Computed values

- Zr5NbC6 (space group C2/m), interstitial H: DFT (r2SCAN) change in total magnetic moment of the cell on adding one H atom 0.00 μ_B, H–host binding energy for a single guest atom -0.961 eV
- Ti2Ni-type PdMg2, interstitial hydrogen atom: DFT (r2SCAN) change in total magnetic moment of the cell on adding one H atom 0.00 μ_B